formula, space group, system, functional, result
monoclinic GaB3Sb2As2, Cm, under uniaxial strain of +2% in the [010] direction, PET-OMAD-S (machine-learned potential), strain energy 3.107 meV/atom; uniaxial tensile stress (negative in compression) 2.700 GPa
trigonal Al2BP3, P3m1, under uniaxial strain of +1% in the [0001] direction, PET-OMat-S (machine-learned potential), strain energy 1.033 meV/atom; uniaxial tensile stress (negative in compression) 1.913 GPa
rhombohedral CdHg4SeTe4, R3m, under biaxial strain of +1.5% in the (11-20) plane, SevenNet-l3i5 (machine-learned potential), strain energy 2.829 meV/atom; mean in-plane stress (negative in compression) 0.847 GPa
triclinic Ag4Zn2Si2Se3S5, P1, "ε = +4.5% along [100], all other strain components zero", r2SCAN, strain energy 14.94 meV/atom; uniaxial tensile stress (negative in compression) 4.675 GPa